Computed values

At the r2SCAN meta-GGA level, Ti6GeSi2 (P-62m) shows an absorption cross section per unit volume of a small sphere in water from 400 to 700 nm of 15 μm²/μm³ and an absorption cross section per unit volume of a small sphere in water from 700 to 1350 nm of 3.9 μm²/μm³. According to r2SCAN meta-GGA, Sc6Ni2Cu (Immm) has an absorption cross section per unit volume of a small sphere in water from 400 to 700 nm of 19 μm²/μm³ and an absorption cross section per unit volume of a small sphere in water from 700 to 1350 nm of 5.4 μm²/μm³. According to r2SCAN meta-GGA, NiSn (Pbam) has an absorption cross section per unit volume of a small sphere in water from 400 to 700 nm of 17 μm²/μm³ and an absorption cross section per unit volume of a small sphere in water from 700 to 1350 nm of 5.8 μm²/μm³. At the r2SCAN meta-GGA level, LiY2Ir (Fm-3m) shows an absorption cross section per unit volume of a small sphere in water from 400 to 700 nm of 19 μm²/μm³ and an absorption cross section per unit volume of a small sphere in water from 700 to 1350 nm of 9.5 μm²/μm³. At the r2SCAN meta-GGA level, Ta3CrB8 (P6/mmm) shows an absorption cross section per unit volume of a small sphere in water from 400 to 700 nm of 18 μm²/μm³ and an absorption cross section per unit volume of a small sphere in water from 700 to 1350 nm of 3.3 μm²/μm³. At the r2SCAN meta-GGA level, BiPd2Se3 (P-3m1) shows an absorption cross section per unit volume of a small sphere in water from 400 to 700 nm of 17 μm²/μm³ and an absorption cross section per unit volume of a small sphere in water from 700 to 1350 nm of 4.6 μm²/μm³. According to r2SCAN meta-GGA, W7Mo5 (C2/m) has an absorption cross section per unit volume of a small sphere in water from 400 to 700 nm of 9.5 μm²/μm³ and an absorption cross section per unit volume of a small sphere in water from 700 to 1350 nm of 5.2 μm²/μm³. According to r2SCAN meta-GGA, La2Ag3In4Al (P-4m2) has an absorption cross section per unit volume of a small sphere in water from 400 to 700 nm of 17 μm²/μm³ and an absorption cross section per unit volume of a small sphere in water from 700 to 1350 nm of 6.3 μm²/μm³. According to r2SCAN meta-GGA, ZrPtSi3 (P2/m) has an absorption cross section per unit volume of a small sphere in water from 400 to 700 nm of 12 μm²/μm³ and an absorption cross section per unit volume of a small sphere in water from 700 to 1350 nm of 4.8 μm²/μm³. According to r2SCAN meta-GGA, Nb2Co6B (Fm-3m) has an absorption cross section per unit volume of a small sphere in water from 400 to 700 nm of 7.6 μm²/μm³ and an absorption cross section per unit volume of a small sphere in water from 700 to 1350 nm of 2.4 μm²/μm³. According to r2SCAN meta-GGA, IrPdIn2 (P4/mmm) has an absorption cross section per unit volume of a small sphere in water from 400 to 700 nm of 17 μm²/μm³ and an absorption cross section per unit volume of a small sphere in water from 700 to 1350 nm of 8.0 μm²/μm³. According to r2SCAN meta-GGA, MgCo2B6 (Immm) has an absorption cross section per unit volume of a small sphere in water from 400 to 700 nm of 17 μm²/μm³ and an absorption cross section per unit volume of a small sphere in water from 700 to 1350 nm of 4.3 μm²/μm³.